| crystal | symmetry | case | theory | density of states within about 0.2 eV of the Fermi energy [states/eV per atom] |
|---|---|---|---|---|
| PdPtMgGe(110) surface | F-43m | 8.8 Å film | PBEsol | 0.481 |